Y(SH)3 in P63/m / r²SCAN / energy separation ΔE to the next valence band: 0.70 eV
BaMgInAl2 in Imm2 / r²SCAN / distance between nearest aluminum atoms: 2.78 angstrom / closest In–Al contact distance: 2.80 angstrom / closest Mg–Al contact distance: 2.82 angstrom / closest Ba–Al contact distance: 3.59 angstrom